Computed values

According to r²SCAN with the coupling to phonons, Na2Pd6P (Fm-3m) has an electronic heat capacity coefficient calculated with r2SCAN, after any correction for spin-orbit interaction of 6.58 mJ/(mol K²).
According to Eliashberg theory (on r²SCAN's linear response, with PBEsol's spin-orbit correction), tetragonal SrZnIn2Sn (I4mm) has an electronic heat capacity coefficient calculated with r2SCAN, after any correction for spin-orbit interaction of 3.82 mJ/(mol K²), an anisotropic Migdal–Eliashberg critical temperature T_c (r²SCAN, SOC-corrected where applicable) of 0.2 K, an EPC constant λ (r2SCAN, SOC-corrected where applicable) of 0.40, a r2SCAN superconducting transition temperature from isotropic Eliashberg theory including any spin-orbit correction of 0.1 K, a r2SCAN London penetration depth λ_L in the clean limit, including any SOC correction of 63 nm and a clean-limit coherence length (r2SCAN, with any SOC correction) of 5651 nm.